Simulation summary

Sr2MgSe3 in Immm by DFT-PBEsol -> harmonic average of the effective mass of holes over crystal directions 0.394 m0, G_Hill 28.89 GPa, Young's modulus E in the Hill approximation 72.47 GPa, 50th-percentile optical transition energy 5.436 eV, ν_H 0.254
TaPd₂ in Immm, +2.4% biaxial strain in the (001) plane by DFT (r2SCAN) -> longest Ta–X distance (X = first-shell neighbor) 2.943 angstrom, strain perpendicular to the (001) plane -1.900 %
Cs₂KMoF₆ in Fm-3m by BEEF-vdW -> atomic volume 21.3 Å³/atom
Na₂TlInCl₄ in P2/m, on the lattice of Na2TlInBr4 by DFT (r2SCAN) (remark: without LO-TO splitting) -> highest Γ-point phonon frequency 143 cm⁻¹